Computed values

MnNa$_2$F$_6$ [P$\bar{3}$1m, trigonal], without spin polarization | RPA@r2SCAN | E − E$_{FM}$ (FM-initialized reference) 1617 meV per Mn atom